Crystal & System & Theory & Remark & Activation energy from the adsorbed state [eV] & Apparent activation energy (TS relative to the separated reactants) [eV] & E$_b$,rev referenced to the adsorbed products [eV] & Overall barrier height, largest energy difference between any state and a later, higher one, counting desorption [eV] \\
\hline
low-cristobalite SiO$_2$(101) with 4.9 single silanol groups per square nanometre & reaction O-GeCl3* + Sb(SiMe3)3 → O-GeCl2(Sb(SiMe3)2)* + SiMe3Cl (ligand swap with a co-reactant; following O-H* + GeCl4 → O-GeCl3* + HCl; the grafted Ge is bonded to one O of the surface), slab model with a 1.63 nm² lateral cell & HSE06-D3(BJ)//r²SCAN+rVV10 & not checked against measurements & 0.54 & -0.50 & 1.64 & 0.75 \\